First-principles data

According to B3LYP-D4/C-PCM, the second transition state in the aqueous oxidation of the Si-Si bond of SiF3-SiF3 (a cluster model of silicon) by peracetic acid (3 further explicit waters, etchant at 1 mol/L, multistep oxidation; at this point: Si-O forms) has a Si–Si distance to the leaving group of 2.334 angstrom and an imaginary frequency (absolute value) of 47 cm-1.
According to PBEsol, the band of the rock of CH3 bonded to Si (mixed with the antisymmetric Si-C stretch of CH3 bonded to Si; motion of the slab's own bonds; the 2nd highest in wavenumber of 3 such; 5 modes per cell) at the reacting site after the step O-H* + HfCl4 → O-HfCl3* + HCl on (101) surface of low cristobalite (SiO2) carrying 2.4 Me3SiO and 2.4 OH groups per nm² (cell area 1.6 nm²) (remark: not checked against measurements; one of several forms of this termination; the product may have lower forms; less sure, as it couples to atoms that were held) has an infrared band strength per cell for out-of-plane polarisation of 42 km/mol.
At the rev-vdW-DF2 with spin-orbit coupling level, bilayer GaSe (parallel, AbbA BccB stacking) (under a normal load of 4 GPa, stacking sequence read from the bottom, uppercase = anion) (remark: not checked against measurements) shows an energy of the top of the valence band measured from the vacuum level on the upper side, at 0.18 of the distance from Γ to K of -5.431 eV, a layer 1 contribution to the VBM (layers counted from the bottom) of 48 %, a layer 2 contribution to the VBM (layers counted from the bottom) of 52 %, an E_C(Γ) − E_vac,top of -4.320 eV, a CBM weight on layer 1 from the bottom of 48 % and a CBM weight on layer 2 from the bottom of 52 %.
According to harmonic transition-state theory on RPBE//rev-vdW-DF2, the reaction cyclo[CH(SiI)CHCHCHCH]* → cyclo[CH(Si)CHCHCHCH]* + I* on Sc/Si-terminated ScSi(010) (axes c < a < b) has a lg(k_fwd/s⁻¹) at 200 °C of 9.8, a lg(k_fwd/s⁻¹) at 300 °C of 10.2, a lg(k_fwd/s⁻¹) at 400 °C of 10.5 and a common logarithm of the rate constant of the back reaction in s⁻¹ per site, at 300 °C and unit coverages of -1.0.
At the harmonic transition-state theory on r2SCAN+rVV10//rev-vdW-DF2 level, the reaction TiCp2* + H* → Ti(Cp)* + CpH* on Si/Ti-terminated C54-TiSi2(131) (axes a < b < c) (remark: the same calculation in rev-vdW-DF2 missed its lab check on barriers; an adsorbate's ring lies on the surface, and has nearly left its metal; only an estimate, as no saddle converged) shows a log10 of the forward reaction rate per site in s⁻¹ at unit coverages and 200 °C of -8.6, a log10 of the forward reaction rate per site in s⁻¹ at unit coverages and 300 °C of -4.7 and a log10 of the forward reaction rate per site in s⁻¹ at unit coverages and 400 °C of -1.9.
According to RPBE//rev-vdW-DF2, the reaction SiH3N(CH3)2* → SiH2N(CH3)2* + H* on Si-terminated TaSi2(10-12) precovered with 7.9 CH3 per nm² (1.53 nm² cell) (remark: the layer has a lower arrangement that the search missed; the surface itself rearranges) has an E_TS − E(gas-phase reactant) of 2.35 eV.
At the r²SCAN level, a free-standing 1.13 nm thick (110) film of ZrN (Fm-3m) (7 atomic layers) (remark: magnetic here, unlike the bulk, perhaps spuriously) shows a geometry-optimised interlayer separation (layers 1 and 2 from the top) of 1.457 angstrom, a geometry-optimised interlayer separation (layers 2 and 3 from the top) of 1.683 angstrom and a geometry-optimised interlayer separation (layers 3 and 4 from the top) of 1.624 angstrom.
At the HSE06 level, a substitutional Cr impurity at the Zr site (Cr_Zr) in baddeleyite (zirconia) (charge -1, spin 3/2, about C1 symmetry, nucleus: Zr with 7 O at 2.05 to 2.31 Å, 3.3 Å from the atom with the most spin) (remark: not checked against measurements) shows a quadrupole interaction constant eQV_zz/h for zirconium-91 of -28.5 MHz and an asymmetry of the EFG tensor of 0.03.